First-principles data

We ran r2SCAN on Cu₂TeSe (P4̄m2) and found that its atomic volume is 22.4 Å³/atom.
We ran r2SCAN on Zr₂Be₂SiB (Pmmn) and found that its 300 K resistivity of 8-nm-wide square nanowires calculated with the r²SCAN functional is 25.2 μΩ cm.
We ran HSE06 on Li2BaTiSe4 (I-42m) and found that its theoretical E_gap is 2.54 eV.
When Li₂PdPt (P6̄m2) (wavelength: 633, thickness: 10) is calculated with PBE, for the best-conducting or the mean polarisation, the lowest plasmon energy for the most conductive or the average polarisation is 7.69 eV.
When Tl₂SeBr₄Cl₂ (I4/mmm) is calculated with HSE06, the theoretical E_gap is 2.39 eV.
We ran PBEsol, quasi-harmonic to first order on HfGeTe (P4/nmm) and found that its average linear thermal expansion coefficient at 300 K (PBEsol) is 10.2 ×10⁻⁶ K⁻¹, its DFT-PBEsol average linear TEC in the range 300–1000 K is 10.6 ×10⁻⁶ K⁻¹, its mode-averaged Grüneisen parameter at 300 K calculated with the PBEsol functional is 1.63 and its PBEsol thermal pressure coefficient at 300 K is 3.14 MPa/K.
We ran r2SCAN on KBBr₄ (Pnna) and found that its E_f is -1.05 eV/atom.
We ran r2SCAN on palladium hydride (PdH) (F4̄3m) and found that its theoretical E_gap is 0.00 eV. When PdH (phase not stated) is measured, the band gap is 0 eV (a metal, no gap).
When ScSn₃ (Cmcm) is calculated with r2SCAN, the atomic volume is 24.7 Å³/atom.
We ran PBEsol on Ti₃Si (Pm3̄n) and found that its logarithmic average phonon frequency ω_log is 19.7 meV, its London penetration depth λ_L in the clean limit is 73 nm, its clean-limit coherence length is 7 nm, its superconducting gap variation over the Fermi surface is 35 % and its λ⟨ω²⟩ is 572 meV².
When strontium iodide (SrI₂) (Pnma) is calculated with HSE06, the theoretical E_gap is 4.78 eV.
We ran LDA on breithauptite (nickel antimonide) (P6₃/mmc) (compare: elements) and found that its theoretical LDA band gap is 0.00 eV.